First-principles data

| formula | case | method | remark | E<sub>B</sub>(Ta 4f7/2) (E<sub>F</sub> = 0, calibrated to one experimental line) [eV] | Ta 4f7/2 CLS relative to the substrate component [eV] |
|---|---|---|---|---|---|
| adsorbate-free Ta(110) | surface Ta atom (bonded to H and 10 Ta, and to Si of the adsorbate; level with the adsorbate-free surface's top heavy atom) beside reacted SiH2Cl2 (split into SiH (on Ta), H (on Ta) and 2 × Cl (on Ta)), at a coverage of 0.81/nm² | PBEsol ΔSCF on r2SCAN+rVV10 geometries | its lab check passed, but had no case like this; other products may be lower | 21.78 | 0.22 |